Compound  Case  Functional  Remark  Smallest-magnitude principal value of the ²⁷Al hyperfine tensor [MHz]  Principal ²⁷Al hyperfine coupling of second-largest magnitude [MHz]  Aluminum-27 A-tensor principal value with the largest magnitude [MHz]
wurtzite AlN  Be dopant on an Al site adjacent to a Sc dopant on an Al site, charge +1, spin 1, about C1 symmetry, nucleus: Al with 4 N at 1.87 to 1.90 Å, 1.89 Å from the atom with the most spin  HSE06  the isotropic part lacks core polarization  -12.8  -14.3  -14.6